Mo on Se's site in free-standing monolayer 2H-WSe2 | dielectric-dependent range-separated hybrid r2SCAN | stable charge state at midgap Fermi level: 0.00 e | maximum stable charge state: 1 e | minimum stable defect charge q_min: -1 e
substitutional Re on the S site in freestanding 2H-MoS2 monolayer | rev-vdW-DF2 | stable charge state at midgap Fermi level: 0.00 e
free-standing 2H-WS₂ monolayer with an adsorbed S atom | r2SCAN+rVV10 | stable charge state at midgap Fermi level: 0.00 e